SrBe2As2 in P-3m1 by r2SCAN meta-GGA => directional harmonic mean hole mass ⟨1/m_h*⟩⁻¹ 0.235 m₀
AgLaCs2Br6 in Fm-3m by r2SCAN meta-GGA => directional harmonic mean hole mass ⟨1/m_h*⟩⁻¹ 0.724 m₀
Na2Ga2TeSe3 in C2 by r²SCAN+D3(BJ) => directional harmonic mean hole mass ⟨1/m_h*⟩⁻¹ 0.515 m₀
InBiCa2S5 in Cmc21 by DFT (PBEsol) => directional harmonic mean hole mass ⟨1/m_h*⟩⁻¹ 0.624 m₀, VRH shear modulus G 22.91 GPa, E_VRH 59.77 GPa, ν_VRH 0.304, v_L (polycrystal) 4.211 km s⁻¹
Sr2BaSiO5 in Fmmm by SG4 (remark: doubtful) => directional harmonic mean hole mass ⟨1/m_h*⟩⁻¹ 1.064 m₀
Bi3O4I in P4/mmm by DFT-LDA => directional harmonic mean hole mass ⟨1/m_h*⟩⁻¹ 2.748 m₀, VRH shear modulus G 39.08 GPa, E_VRH 99.68 GPa, C11 155.9 GPa, C12 85.15 GPa
LaBrI2 in P21/m by r2SCAN meta-GGA => directional harmonic mean hole mass ⟨1/m_h*⟩⁻¹ 0.756 m₀
SrLiP in P4/nmm by GAM (remark: doubtful) => directional harmonic mean hole mass ⟨1/m_h*⟩⁻¹ 0.371 m₀